Calculated properties

formula	space group	theory	average interband dielectric loss factor ε″ over the 800–2500 nm band
CuPtPdTi	I4̄m2, No. 119	r²SCAN	22